Calculated properties

Zn3STe2 (space group P3m1, trigonal) was studied in PET-OMAD-S (machine-learned potential), where its isotropic shear modulus μ (Hill approximation) equals 24.87 GPa, its Young's modulus (Voigt–Reuss–Hill average) equals 64.73 GPa, its elastic constant C11 equals 88.27 GPa, its elastic constant C12 equals 39.55 GPa, its elastic constant C13 equals 31.62 GPa and its elastic constant C33 equals 107.1 GPa.
Within rVV10, PPbF7 (space group P-1, triclinic) is found to have an isotropic shear modulus μ (Hill approximation) of 15.98 GPa, a Young's modulus (Voigt–Reuss–Hill average) of 41.94 GPa and a Poisson's ratio (Hill) of 0.312.
Within PET-OMat-S (machine-learned potential), Zn2HgSe3 (space group P1, triclinic) is found to have an isotropic shear modulus μ (Hill approximation) of 19.59 GPa, a Young's modulus (Voigt–Reuss–Hill average) of 50.97 GPa, a Poisson's ratio (Hill) of 0.301, a vL (polycrystal) of 3.197 km/s, a polycrystalline transverse sound velocity of 1.706 km/s and a Debye temperature ΘD from the average sound velocity of 198.5 K.
Within SevenNet-0 (machine-learned potential), PtRuGeSi (space group Pm, monoclinic) (remark: doubtful: it relaxed to a cell whose proportions differ from the given one's by over 8%) is found to have an isotropic shear modulus μ (Hill approximation) of 27.86 GPa, a Young's modulus (Voigt–Reuss–Hill average) of 77.60 GPa, a Poisson's ratio (Hill) of 0.393, a vL (polycrystal) of 3.849 km/s, a polycrystalline transverse sound velocity of 1.617 km/s and a Debye temperature ΘD from the average sound velocity of 218.6 K.